Calculated properties

* a shorted capacitor of wurtzite Al0.67Sc0.33N (0001) on Ti-ended TiN(111) and under W(110), 8 cation planes thick, ordered alloy with zigzag chains of the rarer cation, rock-salt TiN and bcc W strained to fit the film, abrupt single-domain model, polarized away from the top interface: r2SCAN+rVV10 (remark: not checked against measurements; the bottom electrode is strained by up to 5.6%) P<sub>⊥</sub> (E = 0, mid-film structure, vs. layered hexagonal) 110.9 μC/cm2, D at the film center 113.1 μC/cm2, out-of-plane strain ε<sub>zz</sub> in the middle of the film (vs. bulk at the same in-plane lattice constants) 0.5 %